Simulation summary

HLE16 run on SbTaO4 (I41/a) finished: hole mass (harmonic mean over directions) = 1.239 m_e
DFT (LDA) run on GeLiPdY (No. 216) finished: hole mass (harmonic mean over directions) = 0.259 m_e
MS-B86bl run on AlCu₂GaTe₄ (No. 82) finished: hole mass (harmonic mean over directions) = 0.200 m_e
DFT (r2SCAN) run on Sc2In3AlN6 (Cmmm) finished: hole mass (harmonic mean over directions) = 0.540 m_e